DFT results

r²SCAN gives Al3Co4Ti(11-20) surface [R-3m, no. 166] an electron work function of 4.73 eV.
r²SCAN gives AlCoGa4(100) surface [I4/mcm, no. 140] (no spin) an electron work function of 4.32 eV.
r²SCAN predicts that the (44-1) surface of Li3Mg8Ag [C2/m] has an electron work function of 3.28 eV.
GGA-PBEsol gives Be2Hf(11-22) surface [P6/mmm, no. 191] an electron work function of 3.99 eV.
r²SCAN gives NiPt3Si4(001) surface [P21/m, no. 11] (no spin) an electron work function of 4.95 eV.
r²SCAN predicts that Bi2CuZr6(10-10) surface [P-62m, no. 189] has an electron work function of 3.79 eV.
r2SCAN+D4 predicts that the (40-3) surface of Nb2PtTe6 [C2/m] has an electron work function of 4.88 eV.
r²SCAN gives GeSc3Te2(01-15) surface [R-3m, no. 166] an electron work function of 3.16 eV.
r²SCAN gives Ge2Pd8Si(010) surface [C2/m, no. 12] an electron work function of 4.77 eV.
GGA-PBEsol predicts that Sc4Zn(31-2) surface [C2/m, no. 12] has an electron work function of 3.44 eV.
r²SCAN predicts that Cu3Ge(111) surface [Pm-3m, no. 221] has an electron work function of 4.80 eV. Measurements on Cu3Ge (Pmmn) find a work function of 4.47 eV (epitaxial film on sapphire, average value, Kelvin probe force microscopy).
r²SCAN predicts that the (11-20) surface of Mg2Ni3Zn [P63/mmc] (no spin) has an electron work function of 3.99 eV.
r²SCAN predicts that A15 AlNb3(110) surface [Pm-3n, no. 223] has an electron work function of 3.99 eV.
r²SCAN gives In2IrMg(001) surface [Cmcm, no. 63] an electron work function of 3.91 eV.
r²SCAN gives the (10-12) surface of TiVGaN [P-3m1] an electron work function of 3.66 eV.
r²SCAN predicts that CSnY3(310) surface [Pm-3m, no. 221] has an electron work function of 2.91 eV.
r²SCAN gives Co3GaMn2(110) surface [Cmmm, no. 65] an electron work function of 4.10 eV.
r²SCAN predicts that the (112) surface of BaIn2Al2 [I4/mmm] has an electron work function of 3.56 eV.
r²SCAN predicts that Ni3PdSi4(012) surface [P21/m, no. 11] (no spin) has an electron work function of 4.78 eV.
r²SCAN gives Al4Co2Mn(312) surface [P4/mmm, no. 123] an electron work function of 4.27 eV.
r2SCAN+rVV10 gives HgNa2Pb(110) surface [Cmcm, no. 63] an electron work function of 3.13 eV.
r²SCAN predicts that the (01-12) surface of Ti5Sn2C3 [R-3m] has an electron work function of 3.93 eV.
r²SCAN gives Mo3Nb4W2(10-12) surface [P-3m1, no. 164] an electron work function of 3.89 eV.
r2SCAN+rVV10 gives the (10-12) surface of Ti3NbAl2 [P-3m1] an electron work function of 4.37 eV.
r2SCAN+rVV10 predicts that the (101) surface of Pd5Cd3 [I4/mmm] has an electron work function of 4.43 eV.
r²SCAN gives CNTa4(0001) surface [P-3m1, no. 164] an electron work function of 4.83 eV.
r²SCAN predicts that Hf5Si4(110) surface [P41212, no. 92] has an electron work function of 4.42 eV.
r²SCAN gives the (110) surface of Th5Rh2 [C2/c] an electron work function of 3.04 eV.
r²SCAN predicts that Co5Fe(010) surface [Cmmm, no. 65] has an electron work function of 4.43 eV.
r²SCAN predicts that ordered Ba0.75Ca0.25Si2(10-10) surface [R32, no. 155] has an electron work function of 3.30 eV.
r2SCAN+rVV10 gives Heusler Co2MnSn(331) surface an electron work function of 4.36 eV.
r²SCAN gives B2Fe5(42-1) surface [C2/c, no. 15] an electron work function of 4.50 eV.